Calculations on a polar Pca2_1 Hf₀.₅Zr₀.₅O₂(111) slab between the (0001) faces of two ruthenium electrodes shorted together (6 cation planes thick, ordered alloy, hcp Ru strained to fit the film, abrupt single-domain model, polarization counted from cubic fluorite, polarized from bottom to top, with one O vacancy just above cation plane 1 from the bottom (by its place in the cubic fluorite), on a site that is fourfold in the bulk, one per 45 Å², neutral cell, planes counted from the interface that the polarization points away from) with r2SCAN+rVV10 (remark: not checked against measurements) yield a defect-induced band shift in cation layer 1 with respect to the Fermi level of 0.22 eV, a defect-induced band shift in cation layer 2 with respect to the Fermi level of -0.23 eV, a defect-induced band shift in cation layer 3 with respect to the Fermi level of -0.17 eV, a defect-induced band shift in cation layer 4 with respect to the Fermi level of -0.09 eV, a defect-induced band shift in cation layer 5 with respect to the Fermi level of -0.05 eV and a defect-induced band shift in cation layer 6 with respect to the Fermi level of -0.01 eV.
Calculations on a shorted capacitor of polar (Pca21) Hf0.5Zr0.5O2 (001) between Ir(110) electrodes (8 cation planes thick, ordered alloy, fcc Ir strained to fit the film, abrupt single-domain model, polarization counted from cubic fluorite, polarized from bottom to top, with one O vacancy in the outermost layer at the bottom interface, one per 79 Å², neutral cell, planes counted from the interface that the polarization points away from) with r2SCAN+rVV10 (remark: not checked against measurements) yield a defect-induced band shift in cation layer 1 with respect to the Fermi level of -0.03 eV, a defect-induced band shift in cation layer 2 with respect to the Fermi level of -0.07 eV, a defect-induced band shift in cation layer 3 with respect to the Fermi level of -0.06 eV, a defect-induced band shift in cation layer 4 with respect to the Fermi level of -0.05 eV, a defect-induced band shift in cation layer 5 with respect to the Fermi level of -0.04 eV and a defect-induced band shift in cation layer 6 with respect to the Fermi level of -0.03 eV.